Simulation summary

formula & space group & system & method & remark & substitutional energy [eV] \\
\hline
L12 Pt3Ag & Pm-3m & Nb substituting for Pt, 1 in 24 & MS-B86bl & doubtful: it includes the strain energy of another functional's geometry & -2.15 \\
In5Ga2P4As3 & Cm & O substituting for P (site 3 of 4), 1 in 12 & SevenNet-l3i5 (machine-learned potential) & - & -1.25 \\
monoclinic ordered Ge$_{2.5}$Si$_{4.5}$C & Pm & Al substituting for Si (AlSi) (site 4 of 9), sublattice concentration 1/18 & SG4 & - & 0.86 \\
monoclinic K$_2$PbSn$_2$Se$_4$ & C2/m & Sb substituting for Sn (SbSn), sublattice concentration 1/12 & vdW-DF2 & doubtful: it includes the strain energy of another functional's geometry & 1.00 \\
Al3B3P4As2 & Cm & Cd substituting for Al (site 1 of 3), 1 in 6 & PET-OMat-S (machine-learned potential) & - & 1.44 \\
Sr3CaSe4 & Pm-3m & Ba substituting for Sr, 1 in 12 & LDA & doubtful: it includes the strain energy of another functional's geometry & 0.30 \\
monoclinic Pt$_4$Pd$_3$Al & C2/m & In substituting for Al (InAl), sublattice concentration 1/4 & PBEsol & - & 1.40 \\
orthorhombic Ce$_2$Si$_7$ & Cmmm & Sn substituting for Si (SnSi) (4-fold site), sublattice concentration 1/28 & HSE06 & doubtful: it includes the strain energy of another functional's geometry & 0.93 \\
hexagonal BaZnGa & P-6m2 & Li substituting for Ga (LiGa), sublattice concentration 1/8 & optB88-vdW & doubtful: it includes the strain energy of another functional's geometry & 0.70 \\
tetragonal La$_4$Ge$_2$As & I-42d & Bi substituting for As (BiAs), sublattice concentration 1/4 & mBEEF & doubtful: it includes the strain energy of another functional's geometry & 1.06 \\
Hf3Si2 & P4/mbm & Sn substituting for Si, 1 in 12 & PBEsol & - & 1.59 \\
AgInSn2 & P4/mmm & Pb substituting for Ag, 1 in 9 & r2SCAN+SOC & doubtful: it includes the strain energy of another functional's geometry & 0.30 \\
orthorhombic Sc$_2$S$_3$ & Fddd & Au substituting for Sc (AuSc) (site 1 of 2), sublattice concentration 1/16 & r2SCAN & - & 6.66 \\
orthorhombic TaIrSi & Pnma & Hf substituting for Ta (HfTa), sublattice concentration 1/8 & PBEsol & - & -0.83 \\
monoclinic Nb$_6$C$_5$ & - & In substituting for Nb (InNb) (site 1 of 2), sublattice concentration 1/18 & SG4 & doubtful: it includes the strain energy of another functional's geometry & 4.75 \\
KGeH3 & Pm & Sn substituting for Ge, 1 in 6 & PBEsol & - & 0.35 \\
trigonal WMoS$_2$Se$_2$ & P3m1 & As substituting for Se (AsSe) (next to 3 Mo), sublattice concentration 1/8 & SevenNet-0+D3(BJ) (machine-learned potential) & - & 0.93 \\
hexagonal MoN & P6$_3$/mmc & Ag substituting for Mo (AgMo) (site 2 of 2), sublattice concentration 1/16 & BEEF-vdW & - & 4.10 \\
MgCN2 & R-3m & Se substituting for N, 1 in 32 & LDA & doubtful: it includes the strain energy of another functional's geometry & 5.68 \\
Ti$_2$TlC MAX phase & - & Si substituting for C (SiC), sublattice concentration 1/8 & LDA & doubtful: it includes the strain energy of another functional's geometry & 2.95 \\
tetragonal La$_4$PdAg$_3$ & P4/mmm & Pt substituting for Ag (PtAg) (14-fold site), sublattice concentration 1/12 & HSE06 & doubtful: it includes the strain energy of another functional's geometry & -1.88 \\
triclinic Cs$_2$ZnP$_2$Se$_6$ & P-1 & Cl substituting for Se (ClSe) (site 1 of 6), sublattice concentration 1/24 & PBEsol & - & -0.31 \\
hexagonal Pt$_2$Si$_3$ & P6$_3$/mmc & Au substituting for Pt (AuPt), sublattice concentration 1/16 & MACE-MPA-0 (machine-learned potential) & - & 1.92 \\
orthorhombic MgCdZn$_2$O$_4$ & Pmm2 & Hg substituting for Zn (HgZn), sublattice concentration 1/8 & HSE06 & doubtful: it includes the strain energy of another functional's geometry & 2.88 \\